DFT results

Task: estimate the DFT (r2SCAN) result for Zr3CN2 (space group C2/m, monoclinic) (lattice fixed to that of Ti3CN2).
Answer: average nearest-neighbor distance ⟨dNN⟩ 2.126 Å and average Zr-site bond length (6 nearest neighbors) 2.131 Å

Task: estimate the WC result for PbSi5C3Ge3 (space group P3m1) (+2.25% uniaxial strain along [1-100]).
Answer: calculated band gap Eg 0.0 eV

Task: estimate the SCAN result for Ta3As5 (space group Pmmm, orthorhombic) (at a pressure of 4 GPa).
Answer: DOS within ~0.2 eV of EF 0.521 states/eV per atom

Task: estimate the DFT (PBE) result for α-Tl (under biaxial strain of -0.5% in the (0001) plane).
Answer: DOS within ~0.2 eV of EF 0.447 states/eV per atom, avg. Fermi velocity vF 10.65 10⁵ m/s, energy relative to the unstrained structure 0.294 meV per atom and mean in-plane stress (negative in compression) -0.235 GPa

Q: What does rVV10 give for PtMn3 (space group Pm-3m, cubic) (remark: not the ground state; doubtful)?
A: The avg. Fermi velocity vF is 3.451 10⁵ m/s.

Q: What does DFT (PBE) give for ScAg2Mg (space group Fm-3m, cubic)?
A: The DOS within ~0.2 eV of EF is 0.731 states/eV per atom, the avg. Fermi velocity vF is 4.885 10⁵ m/s, the polarization-averaged intraband plasma energy is 5.190 eV and the bulk resistivity × MFP, directional mean is 10.52 10⁻¹⁶ Ω m².

Q: What does PW91 give for D023 MnPd3 (spin polarization neglected)?
A: The DOS within ~0.4 eV of EF is 2.029 states/eV per atom.

Task: estimate the DFT (PBEsol) result for Zr3TiO8 (space group I-42m) (+2% biaxial strain in the (001) plane).
Answer: calculated band gap Eg 3.2 eV

Task: estimate the DFT (PBEsol) result for Al2PSb (space group R3m) (at 2 GPa).
Answer: lowest zone-center optical phonon frequency (negative if imaginary) 65.10 cm^-1

Q: What does DFT (PBEsol) give for Ti3MoCo8 (space group R3m)?
A: The mean atomic volume is 12 Å³/atom.

Q: What does PET-OMat-S (machine-learned potential) give for HfZr3C3N (space group R3m, rhombohedral)?
A: The c44 is 166.8 GPa, the Voigt-Reuss-Hill Poisson ratio ν_VRH is 0.209, the longitudinal sound velocity vl (polycrystalline) is 7.332 km/s, the polycrystalline transverse sound velocity is 4.449 km/s and the Debye temperature derived from elastic moduli is 626.9 K.

Task: estimate the PET-OMat-S (machine-learned potential) result for Y2NiSi3 (space group P-6m2) (remark: without LO-TO splitting).
Answer: highest optical phonon frequency at Γ 440 cm^-1

Task: estimate the DFT (r2SCAN) result for Ga6SbBi5 (space group Pmm2, orthorhombic).
Answer: DOS within ~0.4 eV of EF 0.072 states/eV per atom

Task: estimate the DFT (PBEsol) result for SrInVO4 (space group I4mm, tetragonal) (at a pressure of 5 GPa).
Answer: mean atomic volume 12 Å³/atom

Task: estimate the WC result for FeCo2NiB2 (space group Fmm2, orthorhombic) (under biaxial strain of -2% in the (100) plane).
Answer: DOS within ~0.2 eV of EF 0.946 states/eV per atom, near-EF spin polarization -49.20 % and largest single-site spin moment (m_max) 1.953 μ_B

Task: estimate the SCAN result for Zr2Ti3N5 (space group C2/m) (remark: doubtful: it includes the strain energy of another functional's geometry).
Answer: ΔHf -1.9 eV per atom